Calculated properties

With r2SCAN shifted to the HSE06 gap, we obtain for RbCuHF6 (P1) a refractive index at 589 nm (at 26° from c) of 1.59, a refractive index at 589 nm (at 52° from b) of 1.76 and a refractive index at 589 nm (at 42° from a) of 1.80.